First-principles data

Crystal & Symmetry & System & Functional & Remark & Result \\
\hline
CaMgAl & P-62m & - & r²SCAN & - & electronic density of states near the Fermi level (within about 0.4 eV) 0.487 states/eV per atom \\
Pt$_{5}$Cu$_{6}$Zn & Immm & neutral vacancy on the Pt sublattice (site 2 of 3), 36 atoms per supercell & HSE06 & - & electronic density of states near the Fermi level (within about 0.4 eV) 0.317 states/eV per atom \\
Ca2Ir4Ga3Sn & P-4m2 & neutral Ga vacancy (5-fold site), 30-atom cell & r²SCAN+SOC & - & electronic density of states near the Fermi level (within about 0.4 eV) 0.512 states/eV per atom \\
ordered Hf$_{1.5}$Zr$_{0.5}$N & P$\bar{3}$m1 & substitutional W impurity at the Zr site, 1 of 6 replaced & LDA & - & electronic density of states near the Fermi level (within about 0.4 eV) 0.664 states/eV per atom \\
Mg3Zn8Sn & P3m1 & neutral H interstitial, 36-atom cell & LDA & - & electronic density of states near the Fermi level (within about 0.4 eV) 0.271 states/eV per atom \\
AgCu2GaS4 & I-42m & P substituting for S, 1 in 16 & PBEsol & - & electronic density of states near the Fermi level (within about 0.4 eV) 0.560 states/eV per atom \\
trigonal BaSi$_{2}$ & P$\bar{3}$m1 & neutral H interstitial defect, 27 atoms per supercell & r²SCAN & doubtful & electronic density of states near the Fermi level (within about 0.4 eV) 0.244 states/eV per atom \\
Ta$_{2}$WSnS$_{8}$ & P1 & - & SOGGA11 & - & electronic density of states near the Fermi level (within about 0.4 eV) 0.377 states/eV per atom \\
SrCa$_{2}$ZnN & Pmmm & substitutional Ba impurity at the Sr site, 1 of 6 replaced & HSE06 & - & electronic density of states near the Fermi level (within about 0.4 eV) 0.547 states/eV per atom \\
YWO4 & C2/c & - & HSE06 & - & electronic density of states near the Fermi level (within about 0.4 eV) 0.205 states/eV per atom \\
In$_{3}$Se & C2/m & - & BLYP & - & electronic density of states near the Fermi level (within about 0.4 eV) 0.374 states/eV per atom \\
ZrNi2Si2 & I4/mmm & Mo substituting for Zr, 1 in 5 & MS-PBEl & - & electronic density of states near the Fermi level (within about 0.4 eV) 0.565 states/eV per atom \\
TiTe$_{2}$ & R$\bar{3}$m & neutral Te on the Ti site, 36 atoms per supercell & rVV10 & doubtful: it relaxed to a cell whose proportions differ from the given one's by over 8% & electronic density of states near the Fermi level (within about 0.4 eV) 0.563 states/eV per atom \\
Mg$_{2}$Co$_{3}$Ga & R$\bar{3}$m & neutral Ga on the Co site, 24 atoms per supercell & HSE06 & - & electronic density of states near the Fermi level (within about 0.4 eV) 0.265 states/eV per atom; spin polarization around the Fermi energy -9.17 %; total spin moment m$_{s}$ of the cell 20.07 μB; largest atomic spin magnetic moment 1.942 μB \\
Nb$_{2}$CSi & P6$_{3}$/mmc & - & r²SCAN & - & electronic density of states near the Fermi level (within about 0.4 eV) 0.350 states/eV per atom \\
V$_{4}$AuC$_{2}$S & P$\bar{6}$m2 & substitutional Ni impurity at the vanadium site (site 2 of 2), 1 of 16 replaced & r²SCAN+rVV10 & - & electronic density of states near the Fermi level (within about 0.4 eV) 0.645 states/eV per atom \\
HfTa$_{5}$C$_{6}$ & P4/mmm & substitutional Si impurity at the C site (site 3 of 4), 1 of 24 replaced & HSE06 & - & electronic density of states near the Fermi level (within about 0.4 eV) 0.245 states/eV per atom \\
Mn$_{3}$Au$_{4}$ & I4/mmm & - & WC & not the ground state & electronic density of states near the Fermi level (within about 0.4 eV) 0.583 states/eV per atom; spin polarization around the Fermi energy -37.56 %; largest atomic spin magnetic moment 3.716 μB \\
TaMn$_{2}$S$_{6}$ & - & substitutional As impurity at the S site (next to 2 Mn and 1 Ta) in a sheet, 1 of 18 replaced & BEEF-vdW & - & electronic density of states near the Fermi level (within about 0.4 eV) 0.399 states/eV per atom; spin polarization around the Fermi energy -44.30 %; total spin moment m$_{s}$ of the cell 14.15 μB; largest atomic spin magnetic moment 2.517 μB \\
Sc$_{2}$Sn & P4/nmm & - & PBEsol & - & electronic density of states near the Fermi level (within about 0.4 eV) 0.966 states/eV per atom \\
IrSn$_{2}$ & Fm$\bar{3}$m & substitutional As impurity at the Sn site, 1 of 16 replaced & PBEsol & - & electronic density of states near the Fermi level (within about 0.4 eV) 0.421 states/eV per atom \\
MoRh$_{4}$ & I4/mmm & - & PBEsol & - & electronic density of states near the Fermi level (within about 0.4 eV) 1.120 states/eV per atom; Hill shear modulus 154.8 GPa; Young's modulus E in the Hill approximation 394.0 GPa; elastic stiffness coefficient c$_{11}$ 528.5 GPa; elastic stiffness coefficient c$_{12}$ 119.9 GPa; elastic stiffness coefficient c$_{13}$ 211.3 GPa \\
Mg$_{4}$Pt$_{2}$PdAu & R$\bar{3}$m & neutral vacancy on the Au sublattice, 32 atoms per supercell & PBEsol & - & electronic density of states near the Fermi level (within about 0.4 eV) 0.337 states/eV per atom \\
Hf$_{5}$Si$_{3}$ & P6$_{3}$/mcm & substitutional Fe impurity at the Hf site (15-fold site), 1 of 20 replaced & r²SCAN & - & electronic density of states near the Fermi level (within about 0.4 eV) 0.474 states/eV per atom; spin polarization around the Fermi energy -4.67 %; total spin moment m$_{s}$ of the cell 3.204 μB; largest atomic spin magnetic moment 3.046 μB \\